Computed values

We ran WC on a Ti-for-Zr substitution (Ti(Zr)) in Zr3Zn3N in Fd-3m (sublattice concentration 1/12) (remark: doubtful: it includes the strain energy of another functional's geometry) and found that its ΔE_sub is 0.2 eV.
We ran GGA-PBEsol on the (110) face of YAlSi in I4_1md (film 4.3 angstroms in thickness) and found that its ionization energy is 3.9 eV.